CH₃CO(ads) → CH₃(ads) + CO(ads) on Ru(101̄1) by harmonic transition-state theory on rev-vdW-DF2 (remark: this method missed its lab check on barriers) => log10 k_fwd (s⁻¹) at 200 °C 2.8, log10 k_fwd (s⁻¹) at 300 °C 4.7, log10 k_fwd (s⁻¹) at 400 °C 6.0, log10 of the backward rate constant in site⁻¹ s⁻¹ at 300 °C and unit coverages -1.8
CH₃NH(ads) → CH₃(ads) + NH(ads) on Mo(321) by harmonic transition-state theory on r2SCAN+rVV10//rev-vdW-DF2 (remark: the same calculation in rev-vdW-DF2 missed its lab check on barriers) => log10 k_fwd (s⁻¹) at 200 °C -2.6, log10 k_fwd (s⁻¹) at 300 °C 0.2, log10 k_fwd (s⁻¹) at 400 °C 2.2, log10 of the backward rate constant in site⁻¹ s⁻¹ at 300 °C and unit coverages -10.7